{"compound": "tetragonal K2Fe2SiO6", "space_group": "P43", "method": "r2SCAN+U", "ε_misfit (best symmetry-preserving match on α-Al₂O₃(0001)) [%]": 1.1, "minimal coincident interface area (MCIA) with sapphire(0001) within 2% strain [Å²]": 30, "ε_misfit for the best simple lattice match to Si(001) without symmetry breaking [%]": 1.1, "epitaxial strain on sapphire(0001) (best simple lattice match) [%]": 1.1}